| compound | case | method | remark | result |
|---|---|---|---|---|
| porous organosilicate glass (SiCOH) with a CH3:Si ratio of 2:3 (Si27C18O45H54 model) | reaction Si-O + NH3 → Si-NH2 + H-O of one molecule with one Si-O bond, one typical bond, r = 1.62 Å, θ(Si–O–Si) = 152°, nearest neighbors of attacked Si: 3 O and 1 C, of leaving O: 2 Si | transition-state theory on r²SCAN+rVV10 | not checked against measurements; the glass is a bond-switching model; no tunnelling or back reaction | log10 of the prefactor in s⁻¹ (including the zero-point term, 900 °C) 10.7 |
| amorphous Si36N22C28H54 (SiCN:H, [H] = 39 at.%) | reaction Si-N + H2 → Si-H + H-N of one molecule with one Si-N bond, cleavage of one typical 1.78 Å bond between the attacked Si (bonded to 3 N, 1 C) and N (bonded to 3 Si, at 120° and 125° to the cleaved bond) | transition-state theory on r²SCAN+rVV10 | not checked against measurements; the glass is a bond-switching model; other bonds change too; the highest of 3 saddles; a higher saddle may lie on the way; no tunnelling or back reaction | log10 of the prefactor in s⁻¹ (including the zero-point term, 900 °C) 10.5 |
| borophosphosilicate glass (Si28B6P4O75, B:P:Si = 3:2:14) | reaction Si-O + H2O → Si-OH + H-O of one molecule with one Si-O bond, breaking one 1.62 Å bond, chosen for its low saddle-point energy, between an attacked Si with 4 O ligands and a leaving O linking 2 Si at an angle of 144° | transition-state theory on r²SCAN+rVV10 | not checked against measurements; the glass is a bond-switching model; no tunnelling or back reaction | log10 of the prefactor in s⁻¹ (including the zero-point term, 25 °C) 13.0; log10 of the rate constant in s⁻¹ (once the molecule is beside the bond, 400 °C) 5.1; log10 of the rate per bond in s⁻¹ (in equilibrium with the gas at 1 bar, 400 °C) 1.9; log10 of the prefactor in s⁻¹ (including the zero-point term, 400 °C) 11.8; log10 of the rate constant in s⁻¹ (once the molecule is beside the bond, 900 °C) 7.6; log10 of the rate per bond in s⁻¹ (in equilibrium with the gas at 1 bar, 900 °C) 3.3 |
| hydrogenated amorphous silicon carbide (SiC:H) with 42% H (modelled as Si40C44H60) | reaction Si-CH3 + H2 → Si-H + CH4 of one molecule with one Si-CH3 bond, at one 1.88 Å bond picked as typical, with the attacked Si bonded to 4 C, and the leaving C to 3 H and 1 Si at angles of 106°, 108° and 120° to the bond | transition-state theory on r²SCAN+rVV10 | not checked against measurements; the glass is a bond-switching model; other bonds change too; no tunnelling or back reaction | log10 of the prefactor in s⁻¹ (including the zero-point term, 900 °C) 11.6 |